Computed values

When SiTeS (C2/m) is calculated with hybrid DFT (HSE06), the formation energy from the elements is -0.42 eV/atom.
We ran hybrid DFT (HSE06) on O3-NaScO₂ and found that its formation energy from the elements is -2.97 eV/atom.
When chalcopyrite magnesium silicon diphosphide is calculated with r2SCAN+rVV10, the formation energy from the elements is -0.52 eV/atom.
When VFeCoGa (F-43m) is calculated with DFT (r2SCAN), the formation energy from the elements is -0.24 eV/atom.
We ran DFT (r2SCAN) on ZrInSn (#63) and found that its formation energy from the elements is -0.42 eV/atom.
When BaCuScTe₃ (#63) is calculated with DFT (r2SCAN), the formation energy from the elements is -1.36 eV/atom.
When BiNiO(AsO₄) (#2) is calculated with r2SCAN+U, the formation energy from the elements is -1.47 eV/atom.
When LiZnSb (P63mc) is calculated with HSE06+D3, the formation energy from the elements is -0.47 eV/atom.
We ran hybrid DFT (HSE06) on SrZr(BO3)2 (R-3) and found that its formation energy from the elements is -3.06 eV/atom.
When CaPd₄Si₃ (#123) is calculated with DFT (r2SCAN), the formation energy from the elements is -0.74 eV/atom.
When GdTb(PO4)2 (I-4m2) is calculated with hybrid DFT (HSE06), the formation energy from the elements is -3.16 eV/atom.
When ordered Na₀.₅Li₀.₅GaSi₂O₆ (#5) is calculated with hybrid DFT (HSE06), the formation energy from the elements is -2.57 eV/atom.
When Cu₃Cr₃Te₈ (#166) is calculated with DFT (r2SCAN), the formation energy from the elements is -0.29 eV/atom.
When In₃Se₂ (#166) is calculated with DFT (r2SCAN), the formation energy from the elements is -0.40 eV/atom.
When PdBi (#194) is calculated with DFT (r2SCAN), the formation energy from the elements is -0.30 eV/atom.
We ran DFT (r2SCAN) on Ba3Pt4As4 (Immm) and found that its formation energy from the elements is -0.99 eV/atom.
We ran hybrid DFT (HSE06) on La₂InTe (#63) and found that its formation energy from the elements is -1.24 eV/atom.
We ran DFT (r2SCAN) on LaCo2Ga9 (P6/mmm) and found that its formation energy from the elements is -0.31 eV/atom.
When La₃Ga₃Al (#12) is calculated with r2SCAN+rVV10, the formation energy from the elements is -0.67 eV/atom.
When Hg₂BeTe₃ (#9) is calculated with r2SCANh, the formation energy from the elements is -0.31 eV/atom.
We ran r2SCAN+rVV10 on Sc₄AsTe₃ (#65) and found that its formation energy from the elements is -1.41 eV/atom.
We ran DFT (r2SCAN) on Sc5HfN6 (C2/m) and found that its formation energy from the elements is -2.20 eV/atom.
When Zr2Te3 (R-3) is calculated with DFT (r2SCAN), the formation energy from the elements is -1.07 eV/atom.
We ran r2SCAN+rVV10 on CaScSbTe (#186) and found that its formation energy from the elements is -1.43 eV/atom.